Calculated properties

r2SCAN+U+rVV10 gives the (111) surface of CrP3O9 [Cc] (remark: may be polar) an E_surf of 1.2 J/m2.

r2SCAN, against HSE06's band edges gives interstitial H in Sr6Si2O [P21/c] a donor level below the CBM of 0.06 eV, a deepest defect level measured from the nearest band edge of 0.06 eV, an acceptor ionization energy of 0.52 eV and a H⁺ interstitial formation energy at the valence band edge of -0.65 eV.